DLPNO-CCSD(T)/CBS//B3LYP-D4 plus ωB97M-V/SMD solvation run on aqueous cleavage of the Si-Si bond of Si(SiH3)(PH2)(OH)-SiH3 (a cluster model of silicon with phosphorus) by water, associative mechanism, in pure water, 3 extra water molecules treated explicitly (remark: this method missed its lab check; in ωB97M-V/SMD it lies below a neighboring minimum, so is no barrier from that side) finished: free energy of TS1 with respect to the isolated reactants at 25 °C (Si–O formation with 2 H transfers) = 103.8 kJ/mol
DLPNO-CCSD(T)/CBS//B3LYP-D4 plus ωB97M-V/SMD solvation run on oxidation of the Ge–H bond in GeF3-H by HO2⁻ in water, 1 M etchant, +3 explicit H2O, multi-step oxidation (remark: this method missed its lab check; no saddle was found, so a constrained structure stands in for it; in ωB97M-V/SMD it lies below a neighboring minimum, so is no barrier from that side) finished: G_rel of the 1st TS (forming Ge–O bond, 25 °C, zero at separated reactants) = 29.0 kJ/mol